Simulation summary

At the r2SCAN meta-GGA level, the Zn-O pair (Zn on Cu's site and interstitial O) in Cu in Fm-3m (108-site supercell, 4.03 Å apart, sharing 1 host neighbour, O beside 6 Cu) shows a relaxation volume change ΔV<sub>rel</sub> on pairing of -0.3 Å^3, a largest shift in position of any host atom of 0.19 Å, a Bader charge on Zn of 0.28 e, a minimum Zn-Cu distance of 2.45 Å, an offset Δr(Zn) from the lattice site of 0.04 Å and a Bader charge on O of -1.14 e.